Computed values

* Cu at the Σ11 (113)[1-10] symmetric tilt grain boundary in fcc Rh, substituting for Rh, 2.78 solute atoms per nm²: r2SCAN shortest Cu-Rh distance 2.50 Å, Bader charge of the Cu solute 0.23 e, expansion normal to the boundary, relative to the clean one -0.03 Å